Computed values

crystal  symmetry  case  functional  closest P-Al contact [Å]  closest P-Os contact [Å]  P offset from the closest perfect-lattice Al position (a vacancy) [Å]  jump length of P [Å]
OsAl  Pm-3m  P migration by the interstitial mechanism, at the highest saddle for diffusion in three dimensions, P next to 3 Al and 6 Os, host Al displaced off the lattice sites  r2SCAN meta-GGA  2.07  2.14  1.07  2.12